DFT results

harmonic transition-state theory on optB88-vdW//rev-vdW-DF2 predicts that the reaction AlH2(N(CH3)2)* → AlH2* + N(CH3)2* on Mo(110) (remark: the same calculation in rev-vdW-DF2 missed its lab check on barriers) has a base-10 logarithm of the forward reaction rate constant in s⁻¹ at 200 °C of 8.7, a base-10 logarithm of the forward reaction rate constant in s⁻¹ at 300 °C of 9.5, a base-10 logarithm of the forward reaction rate constant in s⁻¹ at 400 °C of 10.0, a log10 kb (s⁻¹ per site, unit coverages) at 300 °C of 7.9 and a reactive sticking coefficient at 300 °C (log10) of 0.0.

harmonic transition-state theory on r2SCAN+rVV10//rev-vdW-DF2 predicts that the reaction cyclo[CCCH2CH2CHCHCH2CH]* + O* → cyclo[CCCH2CH2CCHCH2CH]* + OH* on Ru(0001) (remark: the same calculation in rev-vdW-DF2 missed its lab check on barriers) has a log10(kf/s⁻¹) at 200 °C, per site at unit coverages of -1.8, a log10(kf/s⁻¹) at 300 °C, per site at unit coverages of 0.8, a log10(kf/s⁻¹) at 400 °C, per site at unit coverages of 2.7 and a log10 kb (s⁻¹ per site, unit coverages) at 300 °C of 5.6.